At the MS2 level, hexagonal TaVC2 (#187) (-1% uniaxial strain along [0001]) (remark: doubtful) shows a mean Fermi velocity of 4.059 10⁵ m/s.
According to PBE+D3, simple cubic Si (remark: doubtful) has a mean Fermi velocity of 13.34 10⁵ m/s.
At the DFT (PBEsol) level, cubic Ga3Li (#221) (-2.4% biaxial strain in the (111) plane) (remark: doubtful) shows a mean Fermi velocity of 12.28 10⁵ m/s.
At the r2SCAN meta-GGA level, trigonal AuGaO2 (#156) shows a mean Fermi velocity of 1.332 10⁵ m/s.
According to r2SCAN meta-GGA, cubic Al2Pb (#225) has a mean Fermi velocity of 9.267 10⁵ m/s.
According to DFT-LDA, rhombohedral AgGaOTe (#160) (at 2 GPa) (remark: doubtful) has a mean Fermi velocity of 6.252 10⁵ m/s.
According to r2SCAN meta-GGA, AuCu3-type YIn3 (remark: doubtful) has a mean Fermi velocity of 7.548 10⁵ m/s.
According to WC, IrPt2 (Immm) (+3% biaxial strain in the (001) plane) has a mean Fermi velocity of 3.345 10⁵ m/s.
At the DFT-LDA level, hexagonal BiI (#194) shows a mean Fermi velocity of 4.517 10⁵ m/s.
According to DFT-LDA, Mn2FeCo (Pmmm) (+1% biaxial strain in the (001) plane) has a mean Fermi velocity of 2.170 10⁵ m/s, a spin polarisation near the Fermi level of 31.15 %, a largest spin moment on one atom of 2.180 μB, an energy relative to the unstrained cell of 2.852 meV/atom and a mean in-plane stress, positive in tension of 4.427 GPa.
According to DFT (PBE), InAlNSb (R3m) (remark: doubtful) has a mean Fermi velocity of 3.961 10⁵ m/s.
According to DFT-LDA, orthorhombic TaRuP2 (#25) (on the lattice of TaNbP2) (remark: doubtful) has a mean Fermi velocity of 3.292 10⁵ m/s.
According to DFT (PBEsol), monoclinic Sn3Sb (#6) (on the lattice of Bi3Sb) (remark: doubtful) has a mean Fermi velocity of 7.347 10⁵ m/s.
At the DFT (PBE) level, α-Co (#194) (+2% biaxial strain in the (0001) plane) (remark: doubtful) shows a mean Fermi velocity of 3.426 10⁵ m/s.
According to DFT (PBE), L12 Pt3Ag (remark: doubtful) has a mean Fermi velocity of 3.806 10⁵ m/s.
According to DFT (PBE), cubic FeCoAgPb (#216) has a mean Fermi velocity of 2.966 10⁵ m/s and a largest spin moment on one atom of 2.942 μB.
According to DFT-LDA, hexagonal ZrN (#194) (-1% uniaxial strain along [0001]) (remark: doubtful) has a mean Fermi velocity of 4.759 10⁵ m/s.
At the PBE+D3(BJ) level, rhombohedral PbSnNCl (#160) (remark: doubtful) shows a mean Fermi velocity of 4.713 10⁵ m/s.
At the DFT (PBE) level, trigonal PdAgCoIn (#156) shows a mean Fermi velocity of 2.667 10⁵ m/s.
At the DFT (PBE) level, hexagonal TaC (#194) (remark: doubtful) shows a mean Fermi velocity of 6.003 10⁵ m/s.
At the r2SCAN+D3(BJ) level, LiZnAuSn (F-43m) (remark: doubtful) shows a mean Fermi velocity of 11.32 10⁵ m/s.
According to DFT (PBEsol), trigonal HfMoN2 (#164) (+1% biaxial strain in the (0001) plane) has a mean Fermi velocity of 3.868 10⁵ m/s.
According to revTPSS, LiIr (P-6m2) (+4.5% shear strain between [0001] and [11-20]) (remark: doubtful) has a mean Fermi velocity of 4.842 10⁵ m/s.
At the DFT (PBEsol) level, TiIn2 (I4/mmm) shows a mean Fermi velocity of 3.797 10⁵ m/s, a Drude plasma energy (mean over directions) of 3.277 eV, a Drude plasma energy (in the basal plane) of 3.546 eV, a Drude plasma energy (along c) of 2.662 eV, a resistivity times mean free path, ρλ (mean over directions) of 23.30 10⁻¹⁶ Ω m² and a resistivity times mean free path, ρλ (in the basal plane) of 21.37 10⁻¹⁶ Ω m².